{"compound": "gaseous MnCp(CO)(PH3)⁻", "system": "doublet, anion of: carbonyl(cyclopentadienyl)(phosphine)manganese", "method": "B2GP-PLYP-D3(BJ)//ωB97X-D3(BJ)", "remark": "the quartet is spin-contaminated, so the true gap may differ much; spin-contaminated", "electronic energy difference E(quartet) − E(doublet) [eV]": 0.97}